{"formula": "MgFeCl6", "sg": "R-3", "xc": "optPBE-vdW", "remark": "doubtful: the average over energy may be far from the value at the Fermi level itself, and can even change the other way", "density of electronic states g(E) within roughly 0.2 eV on either side of the Fermi level [states/eV per atom]": 0.726, "spin polarization ratio near the Fermi energy [%]": 73.37}
{"formula": "Ca2LaPt2PdGa3", "sg": "Amm2", "xc": "r2SCAN+SOC", "density of electronic states g(E) within roughly 0.2 eV on either side of the Fermi level [states/eV per atom]": 0.523}